Calculated properties

Task: estimate the r2SCAN result for an As-site vacancy in zinc-blende GaAs (defect charge of +3) (remark: such values missed their lab check; one k-point can split like atoms by about 0.3 eV).
Answer: initial-state As 3d binding-energy shift from the perfect crystal (mean over 12 atoms 4.1 Å from the defect's centre) 0.78 eV